{"compound": "GeSiTe₃", "space_group": "No. 5", "system": "temperature: 300", "method": "Boltzmann equation in r²SCAN+rVV10", "remark": "relaxed again to a volume 9% smaller than its try's", "average lattice thermal conductivity at 300 K from the Boltzmann transport equation with r2SCAN [W/(m K)]": 0.76, "lattice thermal conductivity along the least conductive direction at 300 K (BTE, r2SCAN) [W/(m K)]": 0.52, "κ_L anisotropy (max/min) at 300 K from the r²SCAN phonon BTE": 1.85, "average relative linewidth ⟨Γ/ω⟩ at 300 K from the r2SCAN phonon Boltzmann equation [%]": 1.77, "relative coherence contribution to the lattice thermal conductivity at 300 K (BTE, r2SCAN) [%]": 7.03}
{"compound": "ordered CdSe₀.₇₅S₀.₂₅", "space_group": "No. 31", "system": "temperature: 300", "method": "Boltzmann equation in r²SCAN", "average lattice thermal conductivity at 300 K from the Boltzmann transport equation with r2SCAN [W/(m K)]": 6.11, "lattice thermal conductivity along the least conductive direction at 300 K (BTE, r2SCAN) [W/(m K)]": 5.74, "κ_L anisotropy (max/min) at 300 K from the r²SCAN phonon BTE": 1.14, "mean relative phonon linewidth at 300 K (r2SCAN) [%]": 2.7, "relative coherence contribution to the lattice thermal conductivity at 300 K (BTE, r2SCAN) [%]": 2.29}
{"compound": "MnLaSbO", "space_group": "No. 129", "system": "temperature: 300", "method": "Boltzmann equation in r²SCAN", "remark": "without scattering by spins", "average lattice thermal conductivity at 300 K from the Boltzmann transport equation with r2SCAN [W/(m K)]": 6.25, "r2SCAN phonon thermal conductivity κ_ph in the direction of poorest heat conduction at 300 K [W/(m K)]": 3.56, "lattice thermal conductivity anisotropy κ_max/κ_min at 300 K (r2SCAN)": 2.1}
{"compound": "RbBaYWO6", "space_group": "F-43m", "system": "temperature: 300", "method": "Boltzmann equation in r²SCAN", "average lattice thermal conductivity at 300 K from the Boltzmann transport equation with r2SCAN [W/(m K)]": 3.37, "lattice thermal conductivity along the least conductive direction at 300 K (BTE, r2SCAN) [W/(m K)]": 3.37, "κ_L anisotropy (max/min) at 300 K from the r²SCAN phonon BTE": 1.00, "average relative linewidth ⟨Γ/ω⟩ at 300 K from the r2SCAN phonon Boltzmann equation [%]": 2.58, "relative coherence contribution to the lattice thermal conductivity at 300 K (BTE, r2SCAN) [%]": 8.21}
{"compound": "ZrW₂O₈ (zirconium tungstate)", "space_group": "No. 15", "system": "temperature: 300", "observed": "ZrW2O8 (P213): thermal conductivity = 0.8 W/(m K) (298 K)", "method": "Boltzmann equation in r²SCAN+rVV10", "average lattice thermal conductivity at 300 K from the Boltzmann transport equation with r2SCAN [W/(m K)]": 6.60, "lattice thermal conductivity along the least conductive direction at 300 K (dispersion-corrected r2SCAN) [W/(m K)]": 2.12, "κ_L anisotropy (max/min) at 300 K from the r²SCAN phonon BTE": 4.84, "r2SCAN+vdW average phonon linewidth-to-frequency ratio at 300 K [%]": 1.6, "relative coherence contribution to the lattice thermal conductivity at 300 K (BTE, r2SCAN) [%]": 5.00}
{"compound": "MoCsBr₄", "space_group": "No. 14", "system": "temperature: 300", "method": "Boltzmann equation in r²SCAN", "remark": "without scattering by spins", "average lattice thermal conductivity at 300 K from the Boltzmann transport equation with r2SCAN [W/(m K)]": 0.24, "lattice thermal conductivity along the least conductive direction at 300 K (BTE, r2SCAN) [W/(m K)]": 0.13, "κ_L anisotropy (max/min) at 300 K from the r²SCAN phonon BTE": 2.58}
{"compound": "AlS", "space_group": "P2/m", "system": "temperature: 300", "method": "Boltzmann equation in r²SCAN", "average lattice thermal conductivity at 300 K from the Boltzmann transport equation with r2SCAN [W/(m K)]": 10.64, "r2SCAN phonon thermal conductivity κ_ph in the direction of poorest heat conduction at 300 K [W/(m K)]": 1.45, "lattice thermal conductivity anisotropy κ_max/κ_min at 300 K (r2SCAN)": 13.8, "mean relative phonon linewidth at 300 K (r2SCAN) [%]": 0.8, "relative coherence contribution to the lattice thermal conductivity at 300 K (BTE, r2SCAN) [%]": 3.01}
{"compound": "InSbTe", "space_group": "No. 62", "system": "temperature: 300", "method": "Boltzmann equation in r²SCAN", "average lattice thermal conductivity at 300 K from the Boltzmann transport equation with r2SCAN [W/(m K)]": 3.63, "lattice thermal conductivity along the least conductive direction at 300 K (BTE, r2SCAN) [W/(m K)]": 1.35, "κ_L anisotropy (max/min) at 300 K from the r²SCAN phonon BTE": 5.12, "average relative linewidth ⟨Γ/ω⟩ at 300 K from the r2SCAN phonon Boltzmann equation [%]": 0.80, "relative coherence contribution to the lattice thermal conductivity at 300 K (BTE, r2SCAN) [%]": 1.00}